## tetragonal BaAg$_2$Ge$_2$ (barium silver germanide) (space group I4/mmm, no. 139), (100) surface, 4.6 Å thick film
r2SCAN+SOC results
density of states within about 0.2 eV of the Fermi level: 0.674 states/eV per atom

## triclinic As1 N2 O2 Sb1 (space group P1, no. 1)
HSE06 results
remark: doubtful: it includes the strain energy of another functional's geometry
energy of mixing from SbNO and AsNO in the Cc structure: -9.011 meV/atom